DFT results

Formula  Space group  System  Method  Remark  Highest-frequency Γ mode without LO–TO splitting [cm⁻¹]
Mg₄TaNbN₆  C2  -  DFT-PBEsol  without LO-TO splitting  791
Na₂InBiI₆  R3  -  DFT-PBEsol  without LO-TO splitting  137
Ga₃GeCN₃  Pm  with the lattice vectors of Ga₃SiCN₃  DFT-PBEsol  without LO-TO splitting  777
TiSn  P6₃/mmc  -  DFT (r2SCAN)  without LO-TO splitting  261
ZnSn₂C₃N₆  C2/m  external pressure of 16 GPa  rev-vdW-DF2  without LO-TO splitting  2029
YScAuAg  F4̄3m  -  PET-OMat-S (machine-learned potential)  without LO-TO splitting  171
InAlB₂P₄  Pmm2  -  DFT-PBEsol  without LO-TO splitting  652
Ti3WPd2  Cmmm  at 1.5 GPa  DFT (r2SCAN)  without LO-TO splitting  265
Fr2TlInCl6  Fm-3m  -  DFT-PBEsol  without LO-TO splitting  273
NaLaIn₂I₆  R3  -  DFT-PBEsol  without LO-TO splitting  133
NbAuAl  P6₃/mmc  -  DFT-PBEsol  without LO-TO splitting  331
manganese aluminum germanide  I4mm  -  DFT (LDA)  without LO-TO splitting  406
CdAsSe₃  R3̄  -  rVV10  without LO-TO splitting  265
BaPdIn  P6̄m2  -  DFT-PBEsol  without LO-TO splitting  160
hafnium digermanide  Cmcm  uniaxially strained by +2% along [001]  DFT-PBEsol  without LO-TO splitting  231
YScIn₆  P4/mmm  -  MACE-MPA-0 (machine-learned potential)  without LO-TO splitting  163
LaScSbTe  R3m  -  MACE-MPA-0 (machine-learned potential)  without LO-TO splitting  171
Al₄HfTiO₁₀  Amm2  -  DFT-PBEsol  without LO-TO splitting  856
KNaCdO₂  C2/m  with the lattice vectors of RbNaCdO₂  DFT-PBEsol  without LO-TO splitting  462
ordered Sn₀.₅Ge₀.₂₅Si₀.₂₅  Pmm2  -  hybrid DFT (HSE06)  without LO-TO splitting  356
Cd₂OSe  P3m1  external pressure of 1 GPa  DFT-PBEsol  without LO-TO splitting  411
Cu₂InAlO₄  P2/m  -  DFT-PBEsol  without LO-TO splitting  702
ordered BeS₀.₂Te₀.₈  R3m  +2% (101̄0) biaxial strain, out-of-plane dimension fixed  hybrid DFT (HSE06)  without LO-TO splitting  570
ordered Sc₀.₆₂₅Ga₀.₃₇₅N  Immm  -  DFT (r2SCAN)  without LO-TO splitting  661
double antiperovskite Na₆OSI₂  -  -  MACE-MPA-0 (machine-learned potential)  without LO-TO splitting  323
Ta₂PtPd  Cmmm  +1.5% (001) biaxial strain, out-of-plane dimension fixed  DFT (r2SCAN)  without LO-TO splitting  185
ordered Sc₀.₅Al₀.₅N  R3̄m  -  PET-OMAD-S (machine-learned potential)  without LO-TO splitting  738
BeCdSn2Sb4  I-4  -  DFT (r2SCAN)  without LO-TO splitting  445
Ta₄ZnPd₅  Cmmm  -  DFT (r2SCAN)  without LO-TO splitting  212
In₆As₅N  P31m  -1% (101̄0) biaxial strain  GFN1-xTB (tight binding)  without LO-TO splitting  402
PtRh₂Cu  Cmmm  -  hybrid DFT (HSE06)  without LO-TO splitting  239
WZnAl2  I-4m2  at 5 GPa  HISS  without LO-TO splitting  387